We ran MACE-MPA-0 (machine-learned potential) on PbTe in #194 ((11-20) plane strained biaxially by -1.2%) and found that its wavenumber of the lowest-lying optical phonon at the Brillouin zone centre (negative if imaginary) is 24.32 cm-1. When Mg3CdZn2O6 in #156 is calculated with PET-MAD-S 1.6+D3(BJ) (machine-learned potential), the wavenumber of the lowest-lying optical phonon at the Brillouin zone centre (negative if imaginary) is 41.34 cm-1, the average lattice thermal conductivity at room temperature is 16.99 W/(m·K), the lattice thermal conductivity κ⊥ (normal to c) at room temperature is 23.61 W/(m·K), the lattice contribution to the c-axis thermal conductivity at room temperature is 3.749 W/(m·K) and the average κL at room temperature (isotopically pure) is 18.28 W/(m·K). We ran HSE12 on Ag2CdSiSSe3 in #8 and found that its wavenumber of the lowest-lying optical phonon at the Brillouin zone centre (negative if imaginary) is 37.12 cm-1. We ran r2SCAN on LuZnPO in #166 (ε_[1-100] = -2.4%, uniaxial) and found that its wavenumber of the lowest-lying optical phonon at the Brillouin zone centre (negative if imaginary) is 81.80 cm-1.